Computed values

crystal & space group & system & method & largest on-site spin moment [Bohr magnetons] \\
\hline
NiHgF3 & Pm-3m & spins ferromagnetic & hybrid DFT (HSE06) & 1.820 \\
NbAlCr$_2$Se$_6$ & No. 146 & - & hybrid DFT (HSE06) & 3.028 \\
Ni2Ag3 & P-3m1 & - & DFT (PBE) & 0.125 \\
Na$_{2}$NiV$_{3}$O$_{10}$ & Pm & - & PBE+U & 1.810 \\
Ba4MnOs2O12 & R3m & - & PBE+U & 4.390 \\
LuNiTl$_{4}$ & Cmcm & - & DFT (PBE) & 0.000 \\
SrFeB$_{3}$O$_{7}$ & Cmme & - & DFT (r2SCAN) & 4.140 \\
LaCo3B4O12 & C2 & - & PBE+U & 3.150 \\